Pt(111) with 3.7×10¹⁴ F/cm² on its terrace, etch step *PtF + *F → PtF2(g) (the Pt is an adatom, and takes F from the terrace), simulation cell with a 1.07 nm² cross-section parallel to the surface | rev-vdW-DF2//r²SCAN+rVV10 (remark: not checked against measurements; a higher saddle may lie on the way; its electronic state is in doubt) | activation barrier 0.26 eV
hydroxylated α-cristobalite SiO₂(101) (single silanols, 4.9 OH/nm²), reaction O-SiHCl2* + NH2 → O-SiCl2* + NH3 (hydrogen abstraction by a radical; following O-H* + SiHCl3 → O-SiHCl2* + HCl; the grafted Si is bonded to one O of the surface), calculated in a cell of 1.63 square nanometers | RPBE//r²SCAN+rVV10 (remark: not checked against measurements; depends by tenths of an eV on whether the radical is hydrogen-bonded; depends on whether the radical takes a hydrogen bond) | Ea (from the adsorbed state) 0.07 eV | E(TS) − E(separated reactants) 0.07 eV | reverse activation energy relative to the adsorbed products 0.93 eV | overall barrier height including desorption, max(Ej − Ei) over all states i and later states j 0.07 eV
a-Al₂O₃ (7.2 OH/nm²), reaction CH3O3S* + H2 → MeSO3H + H* at a full inhibitor layer of methanesulfonic acid (bound by MeSO3H + OH* → CH3SO3* + H2O; 3.6 per nm²), cell footprint 1.11 nm² | rev-vdW-DF2//r²SCAN+rVV10 (remark: r2SCAN+rVV10 missed its lab check on layers' densities and losses; a lower path may exist; one patch of a glass that a learned potential made; the reference surface relaxed to a lower form; the slab has a lower form) | Ea from the adsorbed state 2.09 eV | transition-state energy referenced to the reactants at infinite separation 2.01 eV
Si(100)-(2×1) slab fully H-capped at the dimers, one H per dimer atom, etch step (*Si)2(*SiH)SiH + H2O(g) → (*Si)2SiH(OH) + *SiH2 (H2O breaking the Si-Si dimer bond), simulation cell with a 1.18 nm² cross-section parallel to the surface | ωB97M-V//r²SCAN+rVV10 (remark: r2SCAN+rVV10 missed its lab check on barriers) | intrinsic activation energy (relative to the adsorbed reactant) 1.46 eV | energy of the TS referenced to the separated reactants 1.20 eV | reverse barrier 2.05 eV | largest cumulative energy rise between any state and a later one on the reaction pathway 1.46 eV
clean (111) surface of Rh, reaction Hf(NMe2)4 → Hf(NMe2)3* + NMe2* (dissociative adsorption), cell cross-section 0.99 nm² parallel to the surface | RPBE//r²SCAN+rVV10 (remark: r2SCAN+rVV10 missed its lab check on barriers; a higher saddle may lie on the way; crowded by its periodic images; its electronic state is in doubt; r2SCAN+rVV10's magnetism here may be an artefact) | activation barrier from the adsorbed state 0.79 eV | apparent barrier referenced to separated reactants 1.12 eV | reverse barrier 0.09 eV | max(Ej − Ei) over all states i and later states j of the reaction path 1.12 eV
otherwise clean Ge (001)-2×1 surface with −3.0% in-plane lattice strain, reaction SiH2* → SiH* + H* (decomposition of an adsorbed fragment; the group's H moves to a surface Ge atom that is two bonds from its site) bridging the two atoms of one dimer (Ge and Ge), cell cross-section 2.41 nm² parallel to the surface | rev-vdW-DF2//r²SCAN+rVV10 (remark: r2SCAN+rVV10 missed its lab check on barriers; the surface rearranged as it relaxed) | activation barrier 1.34 eV | reverse barrier 0.87 eV
Si₀.₅Ge₀.₅(100)-(2×1), with one H on each dimer atom, etch step (*Si)GeF3 + HF(g) + H2O(g) → *SiH + GeF4(g) + H2O(g) (HF breaking the last Ge-Si back bond, with H2O as the proton's relay; once the site has reacted with 2 HF), initial bond lengths at one Ge site: Ge–F 1.72, 1.74, 1.74 Å, Ge–Si 2.39 Å, cell area 1.22 nm² | HSE06-D3(BJ)//r²SCAN+rVV10 (remark: r2SCAN+rVV10 missed its lab check on barriers; one random arrangement of the alloy) | intrinsic activation energy (relative to the adsorbed reactant) 2.23 eV | energy of the TS referenced to the separated reactants 1.47 eV | reverse activation energy from the adsorbed products 1.04 eV
α-AlF₃(011̄2) + 1 AlF₃, ligand transfer F* + TiCl4 → Cl* + TiFCl3, which hands Cl to the added Al atom (originally bonded to 5 F), simulation cell with a 1.92 nm² cross-section parallel to the surface | HSE06-D3(BJ)//r²SCAN+rVV10 (remark: r2SCAN+rVV10 missed its lab check on barriers; a higher saddle may lie on the way; a lower path may exist; the barrier may be largely the molecule's release from another site) | intrinsic activation energy (relative to the adsorbed reactant) 1.70 eV | energy of the TS referenced to the separated reactants 0.15 eV | reverse activation energy from the adsorbed products 1.79 eV | highest overall barrier between any state and a later state, with the desorption step counted 1.72 eV
W(110) (clean surface), reaction Mo(NtBu)2(NMe2)2 → Mo(NtBu)2(NMe2)* + NMe2* (Mo(NtBu)2(NMe2)2 = bis(tert-butylimido)bis(dimethylamido)molybdenum), cell footprint 1.48 nm² | optB88-vdW//r²SCAN+rVV10 (remark: r2SCAN+rVV10 missed its lab check on barriers; a higher saddle may lie on the way; the saddle may be that of another motion) | Ea from the adsorbed state 0.00 eV | transition-state energy referenced to the reactants at infinite separation -4.79 eV
fluorine-terminated bixbyite-type Y₂O₃(111) with a F surface density of 3.1 nm⁻², ligand transfer F* + SiCl2(CH3)2 → Cl* + SiFCl(CH3)2, which hands Cl to a top Y atom (originally bonded to 3 O and 3 F), simulation cell with a 1.94 nm² cross-section parallel to the surface | ωB97M-V//r²SCAN+rVV10 (remark: r2SCAN+rVV10 missed its lab check on barriers) | intrinsic activation energy (relative to the adsorbed reactant) 1.12 eV | energy of the TS referenced to the separated reactants 0.32 eV | reverse activation energy from the adsorbed products 1.72 eV | highest overall barrier between any state and a later state, with the desorption step counted 1.12 eV
α-MoO₃ (010), clean surface, ligand transfer O* + NbCl5 → O-NbCl4* + Cl*, which hands Cl to a top Mo atom (originally bonded to 6 O), simulation cell with a 1.29 nm² cross-section parallel to the surface | r²SCAN+rVV10 (remark: not checked against measurements; no saddle was found; the slab may be too thin) | intrinsic activation energy (relative to the adsorbed reactant) 1.27 eV | largest cumulative energy rise between any state and a later one on the reaction pathway 1.27 eV
clean (110) surface of Mo, reaction MoF6 → MoF5* + F* (dissociative adsorption), cell cross-section 1.12 nm² parallel to the surface | r²SCAN+rVV10 (remark: this method missed its lab check on barriers; a barrierless path may exist; a higher saddle may lie on the way; a lower path may exist; a structure isn't fully relaxed; other bonds change too; the path was followed in a higher electronic state; the saddle covers only a later part of the step) | Ea from the start of the path 2.63 eV | apparent barrier referenced to separated reactants -3.33 eV | reverse barrier 2.30 eV
hydroxylated HfO₂ (monoclinic) (1̄11), 2.3 terminal + 2.3 bridging OH/nm^2, reaction Ru(chd)(CO)3 → Ru(chd)(CO)2* + CO (neutral ligand's displacement; chd = 1,3-cyclohexadiene), cell cross-section 1.31 nm² parallel to the surface | rev-vdW-DF2//r²SCAN+rVV10 (remark: not checked against measurements) | activation barrier from the adsorbed state 1.28 eV | apparent barrier referenced to separated reactants 0.54 eV | reverse activation energy from the adsorbed products 0.24 eV | energetic span δE, max(Ej − Ei) with state j after state i, desorption included 1.28 eV
chlorinated rutile TiO₂(110) surface with 2.6 terminal and 2.6 bridging Cl atoms per nm², etch step *TiCl2 + *O + HF(g) + H2O(g) → *TiCl2-F + *O-H + H2O(g) (HF splitting its H-F bond over TiCl2 and O, with H2O as the proton's relay), initial bond lengths of one Ti at the site: Ti–O 1.83, 1.84, 1.96, 2.01 Å and Ti–Cl 2.47, 2.50 Å, 1.15 nm² cell | rev-vdW-DF2//r²SCAN+rVV10 (remark: not checked against measurements; a barrierless path may exist; a higher saddle may lie on the way; includes the strain of a crowded layer; sensitive to the slab's thickness; the barrier may be largely the molecule's release from another site; the saddle covers only a later part of the step) | intrinsic activation energy (relative to the adsorbed reactant) 0.89 eV | energy of the TS referenced to the separated reactants -1.04 eV
otherwise H-passivated Ge(110) surface, reaction Cl* + H* → HCl(g) (recombinative desorption) at two bonded surface atoms (Ge-Cl and Sn-H), cell cross-section 1.36 nm² parallel to the surface | r²SCAN+rVV10 (remark: this method missed its lab check on barriers) | activation barrier 1.75 eV | reverse activation energy from the adsorbed products 0.32 eV
β-Si₃N₄(0001) with 6.0 surface NH₂ and 6.0 surface NH species per square nanometre, reaction N-H* + AlMe2(OiPr) → N-AlMe(OiPr)* + CH4 (first ligand exchange), cell cross-section 1.50 nm² parallel to the surface | RPBE//r²SCAN+rVV10 (remark: r2SCAN+rVV10 missed its lab check on barriers) | activation barrier from the adsorbed state 1.16 eV | apparent barrier referenced to separated reactants 0.75 eV | reverse activation energy from the adsorbed products 1.40 eV
β-ZrF₄(100) surface, ligand transfer F* + HCl → Cl* + HF, which hands Cl to a top Zr atom (originally bonded to 6 F), simulation cell with a 1.54 nm² cross-section parallel to the surface | ωB97M-V//r²SCAN+rVV10 (remark: r2SCAN+rVV10 missed its lab check on barriers; a barrierless path may exist) | intrinsic activation energy (relative to the adsorbed reactant) 0.68 eV | energy of the TS referenced to the separated reactants 0.08 eV | reverse activation energy from the adsorbed products 0.28 eV | highest overall barrier between any state and a later state, with the desorption step counted 0.87 eV
fluorinated m-ZrO₂(1̄11) with 18.0 F/nm², ligand transfer F* + TiCl4 → Cl* + TiFCl3, which hands Cl to a top Zr atom (originally bonded to 5 F and 3 O), simulation cell with a 1.33 nm² cross-section parallel to the surface | RPBE//r²SCAN+rVV10 (remark: r2SCAN+rVV10 missed its lab check on barriers; a higher saddle may lie on the way; a lower path may exist; the starting site has a lower form; the surface is metastable, as it has a lower form) | intrinsic activation energy (relative to the adsorbed reactant) -0.08 eV | energy of the TS referenced to the separated reactants 1.44 eV | reverse activation energy from the adsorbed products 0.13 eV
strained H/GaN(0001) (ε∥ = +3.0%, H-covered away from the active site), reaction NH2* + H* → NH3(g) (recombinative desorption) at two neighbouring top atoms (Ga-NH2 and Ga-H), H on 3 of every 4 surface atoms, 1.11 nm² slab cell | HSE06-D3(BJ)//r²SCAN+rVV10 (remark: r2SCAN+rVV10 missed its lab check on barriers) | activation barrier 1.37 eV | reverse activation energy from the adsorbed products 0.63 eV | energetic span δE, max(Ej − Ei) with state j after state i, desorption included 2.57 eV
4H-SiC(0001), with one H on each top Si atom, etch step (*C)3SiH + I(g) → (*C)3Si• + HI(g) (I• taking H), 0.98 nm² cell | r²SCAN+rVV10 (remark: this method missed its lab check on barriers; no saddle was found; on the hexagonally stacked one of this polytype's two terraces; semilocal DFT tends to lower or remove radicals' barriers) | energy barrier from the adsorbed reactants to the transition state 0.91 eV
pristine TiN(100), reaction MoCp2H2 → MoH2(C5H5)* + C5H5* (MoCp2H2 = bis(cyclopentadienyl)dihydridomolybdenum), cell footprint 1.16 nm² | r²SCAN+rVV10 (remark: this method missed its lab check on barriers; a higher saddle may lie on the way; crowded by its periodic images; the adsorbed molecule has a nearly broken bond) | Ea from the adsorbed state 0.09 eV
Ti(0001) with 5.1×10¹⁴ Cl/cm² on its terrace, etch step *TiCl + *Cl → TiCl2(g) (the Ti is an adatom, and takes Cl from the terrace), simulation cell with a 1.19 nm² cross-section parallel to the surface | rev-vdW-DF2//r²SCAN+rVV10 (remark: not checked against measurements; its electronic state is in doubt; r2SCAN+rVV10's magnetism here may be an artefact; the saddle may be that of another motion) | activation barrier 0.14 eV | reverse activation energy from the adsorbed products 0.27 eV
AlN(0001), with NH2 on three in four of the top Al atoms and NH3 on the rest, reaction N-H* + Ru(EtCp)(dmpd) → N-Ru(EtCp)* + Hdmpd (Ru(EtCp)(dmpd) = (2,4-dimethylpentadienyl)(ethylcyclopentadienyl)ruthenium), 1.00 nm² cell | optB88-vdW//r²SCAN+rVV10 (remark: r2SCAN+rVV10 missed its lab check on barriers; a higher saddle may lie on the way; crowded by its periodic images; the polar slab has an unscreened field) | Ea from the adsorbed state 2.55 eV | transition-state energy referenced to the reactants at infinite separation 1.57 eV
amorphous Si₂N₂O (1.7 NH₂/nm², 3.4 OH/nm², 3.4 NH/nm²), reaction N-H* + AsH3 → N-AsH2* + H2, cell footprint 1.18 nm² | rev-vdW-DF2//r²SCAN+rVV10 (remark: r2SCAN+rVV10 missed its lab check on barriers; its edge-sharing tetrahedra may be unusually reactive; one patch of a glass that a learned potential made; the slab has a lower form) | Ea from the adsorbed state 2.03 eV | transition-state energy referenced to the reactants at infinite separation 1.77 eV